We ran LDA on the point defect Hg_Au (next to 4 Ag and 8 Au) in Au5Ag4 (#139) (1/15 substitution) and found that its density of states within about 0.4 eV of the Fermi level is 0.306 states/eV per atom. When cementite-type Cr3C is calculated with PBEsol, the density of states within about 0.4 eV of the Fermi level is 0.840 states/eV per atom. We ran r2SCAN on S substituting for N in Ba3FeN3 (P63/m) (1 in 12) and found that its density of states within about 0.4 eV of the Fermi level is 0.251 states/eV per atom, its spin polarisation near the Fermi level is 4.59 %, its net spin moment of the cell is 0.900 μB and its largest spin moment on one atom is 2.474 μB. We ran PBEsol on LaPd5Al2 (I4/mmm) and found that its density of states within about 0.4 eV of the Fermi level is 0.290 states/eV per atom. We ran PBEsol on Fe substituting for Al in Nb2WAlC2 (P63mc) (1 in 8) and found that its density of states within about 0.4 eV of the Fermi level is 0.382 states/eV per atom, its spin polarisation near the Fermi level is -11.26 %, its net spin moment of the cell is 2.652 μB and its largest spin moment on one atom is 2.675 μB. We ran vdW-DF3-opt1 on Sr2IrGe (#160) and found that its density of states within about 0.4 eV of the Fermi level is 0.820 states/eV per atom. When the neutral point defect Ge_i in SnGe8C (#8) (30-site supercell) is calculated with HSE06, the density of states within about 0.4 eV of the Fermi level is 0.152 states/eV per atom. We ran r2SCAN+SOC on the neutral point defect Vac_Hf (site 1 of 7) in Hf7TaC6N2 (#8) (48-site supercell) and found that its density of states within about 0.4 eV of the Fermi level is 0.171 states/eV per atom.